Formula	Theory	Remark	Result
zirconium dihydride (101)/Cu2CdSiTe4(103) interface	r2SCAN+rVV10	this method failed a lab check: work of separation	work of separation 1.05 J/m²
R-3c NaNO3(10-14) on P3221 SiO2(10-10), fit 2	r2SCAN+rVV10	-	smallest cross-interface atomic separation 1.72 Å
LaMg(111)/cubic hafnium oxide (111) contact	r2SCAN+rVV10 with HSE06 band edges	this method failed a lab check: a barrier's change between two metals on one substrate	Schottky barrier Φ_n 1.08 eV; Schottky barrier Φ_p 4.35 eV
Si3Ge(112) [diamond structure (110)] on top of La2TiO5(100), fit 2	r2SCAN+rVV10 with HSE06 band edges	-	hole barrier from Si3Ge into La2TiO5 3.87 eV; electron barrier from La2TiO5 into Si3Ge -0.404 eV
boron phosphide (110)/SrMg2As2(0001) interface, fit 2	r2SCAN+rVV10	-	work of separation 0.521 J/m²; smallest cross-interface atomic separation 2.73 Å; interface dipole potential step ΔV 0.872 eV
lead sesquioxide (100)/antimony trisulfide (100) interface	r2SCAN+rVV10	-	work of separation 0.380 J/m²; smallest cross-interface atomic separation 2.05 Å; interface dipole potential step ΔV -0.986 eV
P21/m PbTi3O7(001) on F-43m BeS(111)A, fit 2	r2SCAN+rVV10	-	work of separation 0.950 J/m²; smallest cross-interface atomic separation 1.56 Å; interface dipole potential step ΔV -0.906 eV
Pnma MoO3(100) on I4/mmm Ba2ZrS4(110)	r2SCAN+rVV10 with HSE06 band edges	-	hole barrier from MoO3 into Ba2ZrS4 -2.67 eV; electron barrier from Ba2ZrS4 into MoO3 -0.826 eV
bilayer NbS2Cl2	r2SCAN+rVV10	-	normal traction–separation stiffness 46.8 GPa/nm; shear stiffness K_s 11.8 GPa/nm; interlayer gap measured between outermost atom centers 2.19 Å
CuScS2(11-20)/magnesium oxide (100) interface	r2SCAN+rVV10	-	work of separation 0.557 J/m²; smallest cross-interface atomic separation 2.07 Å; interface dipole potential step ΔV 1.07 eV
aluminum(100)/SnF3(100) interface	r2SCAN+rVV10	this method failed a lab check: work of separation	work of separation 0.386 J/m²
1L-zirconium nitride chloride/1L-lead iodide	HSE06 with r2SCAN's spin-orbit shift	-	calculated band gap of PbI2 2.54 eV; calculated band gap of ZrNCl 2.88 eV